At the SevenNet-0 (machine-learned potential) level, InAlS3 (P63/mmc) shows a bulk modulus of 76 GPa.
Measurements on Hf2Rh (Ti2Ni type, Fd-3m) find a band gap of 0 eV (a metal, no gap). According to DFT-PBEsol, Hf2Rh (I4/mcm) has a calculated band gap of 0.00 eV.
In experiments on BiSe (P-3m1), the formation enthalpy is -48.1 kJ/mol (298.15 K, direct synthesis calorimetry). According to DFT (LDA), rock salt bismuth monoselenide (remark: doubtful: it includes the strain energy of another functional's geometry) has a formation energy of -0.17 eV per atom.
According to DFT-PBEsol, Ba2SrTi3O9 (Cmmm) (+2.4% uniaxial strain along [100]) has a calculated smallest direct gap of 1.830 eV.
At the DFT (LDA) level, SnPbS2 (P4/nmm) shows a volume of 23.8 Å³ per atom.
According to DFT-PBE, ordered Ba0.875Ca0.125ZrO3 (Pm-3m) has a formation energy of -3.27 eV per atom.
According to revPBE, KLaHf2O6 (Amm2) has a volume of 14.5 Å³ per atom.
According to WC, Na2ZnTe2 (P21/c) has a hole mass (harmonic mean over directions) of 0.438 m_e.
According to DFT-PBEsol, a sheet of VSnSe4 (uniaxially strained in-plane by +1%, normal to a shortest lattice vector) has a transverse strain in the plane of -0.228 %.
At the PBE+U level, Gd3InO6 (R-3) shows a volume of 15.5 Å³ per atom.
According to PET-OMat-S (machine-learned potential), PdAuSn8 (C222) has a volume of 25.7 Å³ per atom.
According to HSEsol, BSbGaAl2As5 (R3m) has a calculated band gap of 0.00 eV.